Calculated properties

When LaOs4B4 [P42/n] (r2SCAN structure) is calculated with HSE06, the Sharvin conductance per unit area through the (001) plane is 0.395 ×10¹⁵ S/m², the Sharvin conductance per unit area through the (100) plane is 0.341 ×10¹⁵ S/m², the Sharvin conductance per unit area through the (110) plane is 0.346 ×10¹⁵ S/m², the Sharvin conductance per unit area through the (101) plane is 0.386 ×10¹⁵ S/m² and the Sharvin conductance per unit area through the (111) plane is 0.379 ×10¹⁵ S/m².